Simulation summary

With DFT-r2SCAN, we obtain for Ra2AsI [R-3m] (-3% uniaxial strain parallel to [11-20]) a volume of 45.6 Å³ per atom.